- amorphous Ga-Zn oxide (Ga:Zn = 1:2), O atom (of a hydroxyl; neighbours Zn at 1.93 Å (which has 4 O), Zn at 2.00 Å (4 O); H at 0.973 Å; 0.97 Å from the defect) at interstitial H (charge -1; as a hydroxyl; nearest metals Zn at 2.5 Å, Zn at 2.7 Å, Zn at 2.8 Å, Ga at 2.9 Å and Ga at 3.0 Å): r²SCAN (remark: not checked against measurements; a learned potential made the glass; it may ionize in a larger cell; metals trap two of the electrons, and in HSE06 such forms are almost never as stable as charge +1; without the cell's charged background, about 0.2 eV higher per unit of positive charge; with the core hole its sign may differ) initial-state O 1s core-level binding energy shift relative to the O average in the defect-free film -0.21 eV, O 1s binding energy shift in the initial-state approximation, relative to the same atom without the defect 0.32 eV
- amorphous InGaZnO4 of low density (4.75 g/cm³), O atom (bonded to 1 In, 1 Ga and 2 Zn; 3.79 Å from the defect) at interstitial H (charge +1; as a hydroxyl; nearest metals In at 2.6 Å, In at 2.6 Å, In at 3.0 Å, Ga at 3.0 Å and Zn at 3.3 Å): r²SCAN (remark: not checked against measurements; a learned potential made the glass; without the cell's charged background, about 0.2 eV higher per unit of positive charge; with the core hole its sign may differ) initial-state O 1s core-level binding energy shift relative to the O average in the defect-free film 0.30 eV, O 1s binding energy shift in the initial-state approximation, relative to the same atom without the defect 0.24 eV
- amorphous InGaZnO_x (In/Ga/Zn molar ratio 4/2/3), O atom (bonded to 2 In and 2 Zn; 2.62 Å from the defect) at an O vacancy holding one H (charge -1; as H on metal; the missing O was bonded to 3 In and 1 Zn; nearest metals In at 1.9 Å, In at 2.2 Å, In at 2.2 Å, In at 2.4 Å and Zn at 2.9 Å): r²SCAN (remark: not checked against measurements; a learned potential made the glass; it may ionize in a larger cell; metals trap two of the electrons, and in HSE06 such forms are almost never as stable as charge +1; without the cell's charged background, about 0.2 eV higher per unit of positive charge; with the core hole its sign may differ) initial-state O 1s core-level binding energy shift relative to the O average in the defect-free film 0.07 eV, O 1s binding energy shift in the initial-state approximation, relative to the same atom without the defect -0.19 eV
- amorphous oxide of In and Zn in the atomic ratio 1:3, O atom (bonded to 1 In and 3 Zn; 3.12 Å from the defect) at an O vacancy (charge 0; the missing O was bonded to 1 In and 3 Zn; nearest metals In at 1.7 Å, Zn at 1.8 Å, Zn at 1.9 Å, Zn at 2.3 Å and Zn at 3.4 Å): r²SCAN (remark: not checked against measurements; a learned potential made the glass; with the core hole its sign may differ) initial-state O 1s core-level binding energy shift relative to the O average in the defect-free film -0.10 eV, O 1s binding energy shift in the initial-state approximation, relative to the same atom without the defect 0.01 eV
- amorphous In-Ga-Zn oxide (In:Ga:Zn = 1:3:2), O atom (bonded to 1 In, 2 Ga and 1 Zn; 3.75 Å from the defect) at interstitial H (charge +1; as a hydroxyl; nearest metals Zn at 2.4 Å, Zn at 2.5 Å, Ga at 2.6 Å, Zn at 2.7 Å and In at 2.7 Å): r²SCAN (remark: not checked against measurements; a learned potential made the glass; without the cell's charged background, about 0.2 eV higher per unit of positive charge; with the core hole its sign may differ) initial-state O 1s core-level binding energy shift relative to the O average in the defect-free film 0.79 eV, O 1s binding energy shift in the initial-state approximation, relative to the same atom without the defect 0.44 eV
- amorphous In-Ga-Zn oxide (In:Ga:Zn = 1:2:1), O atom (bonded to 1 In, 1 Ga and 1 Zn; to 2 In, 1 Ga and 1 Zn without the defect; 2.85 Å from the defect) at an O vacancy holding one H (charge +1; as H on metal; the missing O was bonded to 1 In, 1 Ga and 1 Zn; nearest metals Ga at 1.7 Å, Zn at 1.9 Å, In at 2.9 Å, Zn at 3.5 Å and Ga at 3.5 Å): r²SCAN (remark: not checked against measurements; a learned potential made the glass; includes a lasting rearrangement of the glass; without the cell's charged background, about 0.2 eV higher per unit of positive charge; with the core hole its sign may differ) initial-state O 1s core-level binding energy shift relative to the O average in the defect-free film -0.12 eV, O 1s binding energy shift in the initial-state approximation, relative to the same atom without the defect -0.42 eV
- non-crystalline Ga2O3, O atom (bonded to 3 Ga; 3.71 Å from the defect) at an O vacancy (charge +2; the missing O was bonded to 3 Ga; nearest metals Ga at 2.4 Å, Ga at 2.5 Å, Ga at 2.6 Å, Ga at 3.5 Å and Ga at 3.5 Å): r²SCAN (remark: not checked against measurements; a learned potential made the glass; includes a lasting rearrangement of the glass; without the cell's charged background, about 0.2 eV higher per unit of positive charge; with the core hole its sign may differ) initial-state O 1s core-level binding energy shift relative to the O average in the defect-free film 0.09 eV, O 1s binding energy shift in the initial-state approximation, relative to the same atom without the defect -0.10 eV
- non-crystalline In2O3, O atom (bonded to 3 In; 3.89 Å from the defect) at interstitial H (charge +1; as a hydroxyl; nearest metals In at 2.7 Å, In at 2.7 Å, In at 2.8 Å, In at 3.1 Å and In at 3.3 Å): r²SCAN (remark: not checked against measurements; a learned potential made the glass; includes a lasting rearrangement of the glass; without the cell's charged background, about 0.2 eV higher per unit of positive charge; with the core hole its sign may differ) initial-state O 1s core-level binding energy shift relative to the O average in the defect-free film 0.65 eV, O 1s binding energy shift in the initial-state approximation, relative to the same atom without the defect -0.12 eV
- amorphous In-Ga-Zn oxide (In:Ga:Zn = 2:3:1), O atom (bonded to 1 In, 2 Ga and 1 Zn; 3.96 Å from the defect) at an O vacancy holding two H (charge +2; as one H on metal and a hydroxyl; the missing O was bonded to 2 In, 1 Ga and 1 Zn; nearest metals Ga at 1.8 Å, In at 2.2 Å, Zn at 2.5 Å, In at 2.5 Å and In at 3.6 Å): r²SCAN (remark: not checked against measurements; a learned potential made the glass; without the cell's charged background, about 0.2 eV higher per unit of positive charge; with the core hole its sign may differ) initial-state O 1s core-level binding energy shift relative to the O average in the defect-free film 0.23 eV, O 1s binding energy shift in the initial-state approximation, relative to the same atom without the defect 0.18 eV
- amorphous In-Ga-Zn oxide (In:Ga:Zn = 3:1:2), O atom (bonded to 2 In, 1 Ga and 1 Zn; 3.76 Å from the defect) at an O vacancy holding one H (charge +1; as H on metal; the missing O was bonded to 3 In and 1 Ga; nearest metals In at 2.0 Å, In at 2.2 Å, In at 2.3 Å, Ga at 2.8 Å and Zn at 3.2 Å): r²SCAN (remark: not checked against measurements; a learned potential made the glass; without the cell's charged background, about 0.2 eV higher per unit of positive charge; with the core hole its sign may differ) initial-state O 1s core-level binding energy shift relative to the O average in the defect-free film -0.18 eV, O 1s binding energy shift in the initial-state approximation, relative to the same atom without the defect 0.00 eV
- amorphous InGaZnO_x (In/Ga/Zn molar ratio 2/2/1), O atom (bonded to 2 In and 1 Ga; 3.90 Å from the defect) at interstitial H (charge +1; as a hydroxyl; nearest metals Zn at 2.3 Å, In at 2.5 Å, Zn at 2.6 Å, In at 2.6 Å and In at 2.8 Å): r²SCAN (remark: not checked against measurements; a learned potential made the glass; without the cell's charged background, about 0.2 eV higher per unit of positive charge; with the core hole its sign may differ) initial-state O 1s core-level binding energy shift relative to the O average in the defect-free film 0.03 eV, O 1s binding energy shift in the initial-state approximation, relative to the same atom without the defect 0.22 eV
- amorphous oxide of In and Ga in the atomic ratio 3:1, O atom (bonded to 4 In; 2.32 Å from the defect) at an O vacancy holding two H (charge 0; as two H on metals; the missing O was bonded to 3 In; nearest metals In at 1.9 Å, In at 2.1 Å, In at 2.1 Å, In at 3.7 Å and In at 3.7 Å): r²SCAN (remark: not checked against measurements; a learned potential made the glass; with the core hole its sign may differ) initial-state O 1s core-level binding energy shift relative to the O average in the defect-free film 0.18 eV, O 1s binding energy shift in the initial-state approximation, relative to the same atom without the defect 0.06 eV
- amorphous In-Ga-Zn oxide (In:Ga:Zn = 2:1:2), O atom (bonded to 1 In and 3 Zn; 3.98 Å from the defect) at interstitial H (charge +1; as a hydroxyl; nearest metals Zn at 2.5 Å, Zn at 2.6 Å, In at 2.8 Å, Zn at 2.9 Å and Zn at 3.0 Å): r²SCAN (remark: not checked against measurements; a learned potential made the glass; without the cell's charged background, about 0.2 eV higher per unit of positive charge; with the core hole its sign may differ) initial-state O 1s core-level binding energy shift relative to the O average in the defect-free film -0.01 eV, O 1s binding energy shift in the initial-state approximation, relative to the same atom without the defect 0.16 eV
- amorphous oxide of In and Zn in the atomic ratio 1:2, O atom (bonded to 4 Zn; 2.65 Å from the defect) at an O vacancy holding one H (charge -1; as H on metal; the missing O was bonded to 1 In and 3 Zn; nearest metals In at 1.9 Å, Zn at 1.9 Å, Zn at 2.3 Å, Zn at 2.4 Å and Zn at 3.6 Å): r²SCAN (remark: not checked against measurements; a learned potential made the glass; it may ionize in a larger cell; metals trap two of the electrons, and in HSE06 such forms are almost never as stable as charge +1; without the cell's charged background, about 0.2 eV higher per unit of positive charge; with the core hole its sign may differ) initial-state O 1s core-level binding energy shift relative to the O average in the defect-free film 0.33 eV, O 1s binding energy shift in the initial-state approximation, relative to the same atom without the defect -0.10 eV
- amorphous InGaZnO_x (In/Ga/Zn molar ratio 1/3/6), O atom (bonded to 1 In and 2 Zn; to 1 In and 3 Zn without the defect; 3.48 Å from the defect) at an O vacancy holding two H (charge +2; as one H on metal and a hydroxyl; the missing O was bonded to 1 In, 1 Ga and 2 Zn; nearest metals Ga at 1.9 Å, Zn at 2.0 Å, Zn at 2.2 Å, In at 3.1 Å and Ga at 3.5 Å): r²SCAN (remark: not checked against measurements; a learned potential made the glass; without the cell's charged background, about 0.2 eV higher per unit of positive charge; with the core hole its sign may differ) initial-state O 1s core-level binding energy shift relative to the O average in the defect-free film 0.53 eV, O 1s binding energy shift in the initial-state approximation, relative to the same atom without the defect 0.06 eV
- HfO2 on In3GaZn2O8 (both amorphous), model's only O atom bonded to two In, one Hf and one Zn in the amorphous In3GaZn2O8 in a stack: PBEsol on HSE06 geometries (remark: atoms' shifts narrowly missed their lab check; one small model of the interface) initial-state O 1s BE shift vs. the mean BE inside a-In3GaZn2O8 -0.09 eV
- amorphous In-Ga-Zn oxide (In:Ga:Zn = 3:1:1), O atom (bonded to 2 In and 2 Zn; 3.27 Å from the defect) at an O vacancy (charge +2; the missing O was bonded to 2 In, 1 Ga and 1 Zn; nearest metals Zn at 2.1 Å, In at 2.5 Å, In at 2.5 Å, Ga at 2.7 Å and In at 3.5 Å): r²SCAN (remark: not checked against measurements; a learned potential made the glass; includes a lasting rearrangement of the glass; without the cell's charged background, about 0.2 eV higher per unit of positive charge; with the core hole its sign may differ) initial-state O 1s core-level binding energy shift relative to the O average in the defect-free film -0.35 eV, O 1s binding energy shift in the initial-state approximation, relative to the same atom without the defect -0.34 eV
- amorphous oxide of In and Zn in the atomic ratio 1:5, O atom (bonded to 4 Zn; 3.94 Å from the defect) at an O vacancy (charge +2; the missing O was bonded to 4 Zn; nearest metals Zn at 1.7 Å, Zn at 2.1 Å, Zn at 2.9 Å, Zn at 2.9 Å and Zn at 3.0 Å): r²SCAN (remark: not checked against measurements; a learned potential made the glass; without the cell's charged background, about 0.2 eV higher per unit of positive charge; with the core hole its sign may differ) initial-state O 1s core-level binding energy shift relative to the O average in the defect-free film -0.19 eV, O 1s binding energy shift in the initial-state approximation, relative to the same atom without the defect 0.13 eV
- amorphous In-Ga-Zn oxide (In:Ga:Zn = 2:1:1), O atom (bonded to 1 In, 1 Ga and 2 Zn; 2.81 Å from the defect) at interstitial H (charge -1; as a hydroxyl; nearest metals In at 2.6 Å, Zn at 2.6 Å, In at 2.6 Å, In at 2.6 Å and Zn at 2.7 Å): r²SCAN (remark: not checked against measurements; a learned potential made the glass; it may ionize in a larger cell; metals trap two of the electrons, and in HSE06 such forms are almost never as stable as charge +1; without the cell's charged background, about 0.2 eV higher per unit of positive charge; with the core hole its sign may differ) initial-state O 1s core-level binding energy shift relative to the O average in the defect-free film 0.40 eV, O 1s binding energy shift in the initial-state approximation, relative to the same atom without the defect 0.05 eV
- amorphous oxide of Ga and Zn in the atomic ratio 2:1, O atom (bonded to 3 Zn; 2.01 Å from the defect) at interstitial H (charge +1; as a hydroxyl; nearest metals Ga at 2.4 Å, Ga at 2.5 Å, Zn at 2.8 Å, Zn at 2.9 Å and Zn at 3.3 Å): r²SCAN (remark: not checked against measurements; a learned potential made the glass; includes a lasting rearrangement of the glass; without the cell's charged background, about 0.2 eV higher per unit of positive charge; with the core hole its sign may differ) initial-state O 1s core-level binding energy shift relative to the O average in the defect-free film -0.69 eV, O 1s binding energy shift in the initial-state approximation, relative to the same atom without the defect 0.54 eV
- amorphous InGaZnO_x (In/Ga/Zn molar ratio 3/2/1), O atom (bonded to 3 In and 1 Zn; to 2 In and 1 Zn without the defect; 2.77 Å from the defect) at an O vacancy holding one H (charge +1; as H on metal; the missing O was bonded to 2 In and 2 Ga; nearest metals Ga at 2.1 Å, In at 2.2 Å, In at 2.2 Å, Ga at 2.4 Å and In at 3.5 Å): r²SCAN (remark: not checked against measurements; a learned potential made the glass; without the cell's charged background, about 0.2 eV higher per unit of positive charge; with the core hole its sign may differ) initial-state O 1s core-level binding energy shift relative to the O average in the defect-free film 0.17 eV, O 1s binding energy shift in the initial-state approximation, relative to the same atom without the defect 0.12 eV
- amorphous In-Ga oxide (In:Ga = 1:5), O atom (bonded to 1 In and 2 Ga; 3.40 Å from the defect) at an O vacancy (charge +2; the missing O was bonded to 3 Ga; nearest metals Ga at 2.1 Å, Ga at 2.6 Å, Ga at 2.7 Å, Ga at 3.1 Å and Ga at 3.4 Å): r²SCAN (remark: not checked against measurements; a learned potential made the glass; includes a lasting rearrangement of the glass; without the cell's charged background, about 0.2 eV higher per unit of positive charge; with the core hole its sign may differ) initial-state O 1s core-level binding energy shift relative to the O average in the defect-free film 0.12 eV, O 1s binding energy shift in the initial-state approximation, relative to the same atom without the defect 0.14 eV
- amorphous In-Ga-Zn oxide (In:Ga:Zn = 5:1:3), O atom (bonded to 3 In and 1 Ga; to 2 In and 1 Ga without the defect; 2.70 Å from the defect) at an O vacancy (charge +2; the missing O was bonded to 3 In and 1 Ga; nearest metals In at 2.3 Å, In at 2.3 Å, Ga at 2.5 Å, In at 2.6 Å and In at 3.4 Å): r²SCAN (remark: not checked against measurements; a learned potential made the glass; without the cell's charged background, about 0.2 eV higher per unit of positive charge; with the core hole its sign may differ) initial-state O 1s core-level binding energy shift relative to the O average in the defect-free film 0.22 eV, O 1s binding energy shift in the initial-state approximation, relative to the same atom without the defect 0.27 eV
- amorphous oxide of In and Zn in the atomic ratio 1:1, O atom (bonded to 3 In and 1 Zn; 3.53 Å from the defect) at an O vacancy (charge 0; the missing O was bonded to 4 In; nearest metals In at 1.7 Å, In at 2.2 Å, In at 2.3 Å, In at 2.6 Å and Zn at 3.1 Å): r²SCAN (remark: not checked against measurements; a learned potential made the glass; includes a lasting rearrangement of the glass; with the core hole its sign may differ) initial-state O 1s core-level binding energy shift relative to the O average in the defect-free film 0.02 eV, O 1s binding energy shift in the initial-state approximation, relative to the same atom without the defect -0.27 eV
- amorphous InGaZnO_x (In/Ga/Zn molar ratio 4/1/1), O atom (bonded to 3 In; 3.76 Å from the defect) at interstitial H (charge -1; as H on metal; nearest metals Zn at 1.7 Å, Ga at 1.7 Å, Zn at 2.3 Å, Zn at 2.7 Å and Ga at 3.1 Å): r²SCAN (remark: not checked against measurements; a learned potential made the glass; usually not the lowest form at this charge; without the cell's charged background, about 0.2 eV higher per unit of positive charge; with the core hole its sign may differ) initial-state O 1s core-level binding energy shift relative to the O average in the defect-free film 0.35 eV, O 1s binding energy shift in the initial-state approximation, relative to the same atom without the defect 0.20 eV
- amorphous InGaZnO_x (In/Ga/Zn molar ratio 5/1/6), O atom (bonded to 2 In and 2 Zn; 3.94 Å from the defect) at interstitial H (charge +1; as a hydroxyl; nearest metals Zn at 2.6 Å, Zn at 2.6 Å, In at 2.6 Å, Zn at 2.8 Å and Zn at 2.8 Å): r²SCAN (remark: not checked against measurements; a learned potential made the glass; includes a lasting rearrangement of the glass; without the cell's charged background, about 0.2 eV higher per unit of positive charge; with the core hole its sign may differ) initial-state O 1s core-level binding energy shift relative to the O average in the defect-free film 0.18 eV, O 1s binding energy shift in the initial-state approximation, relative to the same atom without the defect -0.03 eV